DFT results

Crystal  Case  Theory  Remark  Result
bare wurtzite ZnO(10-10)  surface Zn atom (bonded to 3 O, and to N of the adsorbate; 0.1 Å above the adsorbate-free surface's top heavy atom) beside the adsorbed product of the step SiMe3(NMe2) → SiMe3* + NMe2*, coverage 0.75 per nm²  r2SCAN ΔSCF on r2SCAN+rVV10 geometries  its lab check passed, but had no case like this; the product may have lower forms  ΔBE(Zn 2p3/2) vs. the substrate peak -0.09 eV; ΔBE_initial(Zn 2p3/2) vs. substrate peak -0.06 eV; Zn 2p3/2 core-level shift from the substrate line (final-state part only) -0.03 eV
bare, unpassivated amorphous InGaZnO₄  surface Zn atom (bonded to 3 O, and to O of the adsorbate; 1.6 Å below the adsorbate-free surface's top heavy atom) beside intact adsorbed W(CO)6, 0.86 nm⁻² coverage  PBEsol ΔSCF on r2SCAN+rVV10 geometries  its lab check passed, but had no case like this; one small patch, and a learned potential made the glass; a bond of the surface opens  ΔBE(Zn 2p3/2) vs. the substrate peak 0.32 eV